First-principles data

orthorhombic ordered CdS0.2Se0.8 in Imm2, orthorhombic, neutral S on the Se site (SSe) (site 2 of 2), simulation box of 30 atoms by r2SCAN => average outward relaxation of the first-neighbor shell around the defect -0.086 angstrom, greatest distance moved by any host atom 0.090 angstrom
low cristobalite (silicon(IV) oxide) by r2SCAN => calculated bandgap 6.07 eV [observed: SiO2 (amorphous, fused silica): band gap 8.9 eV]
ZrMo2 in I41/amd, Nb substituting for Zr, under -0.8% of biaxial strain in the (001) plane, 1 in 8 by PBEsol => ΔE_sub 0.62 eV
rhombohedral InGaO3 in R-3, rhombohedral, (0001) facet, 18.8 Å thick film by PBEsol => conduction band minimum below the vacuum level 4.52 eV
trigonal ordered Mg0.5Zn0.5O in P3m1, trigonal by PBEsol => lattice parameter along the a axis 3.267 angstrom, unit-cell parameter c 5.131 angstrom
orthorhombic copper silver sulfide in Pnma, orthorhombic, (010) facet, 4.0 Å thick film by r2SCAN => surface energy σ 0.31 J m⁻²
hexagonal CaIn2P2 in P63/mmc, hexagonal, (11-20) facet, 4.0 Å thick film by PBEsol => conduction band minimum below the vacuum level 3.49 eV
CoAgAl2 in P4/mmm, Ge substituting for Al, under -2.4% of biaxial strain in the (001) plane (on the ordered crystal's own axes), 25% Ge by PBEsol => lattice parameter along the a axis 2.786 angstrom, unit-cell parameter c 7.149 angstrom, average nearest-neighbor distance at the 4-coordinate dopant site 2.424 angstrom, relative change in volume per atom 2.821 %